## BaLa2Se4 [C2/m, no. 12]
HSEsol results
magnetic moment per atom: 0.00 μ_B/atom

## B2Bi2O3Te3 [P-1, no. 2]
r2SCAN+rVV10 results
magnetic moment per atom: 0.00 μ_B/atom

## AlFeTi2 [P4/mmm, no. 123]
DFT-PBE results
magnetic moment per atom: 0.00 μ_B/atom

## Cs2ThCl6 [Cmcm]
r2SCAN+rVV10 results
magnetic moment per atom: 0.00 μ_B/atom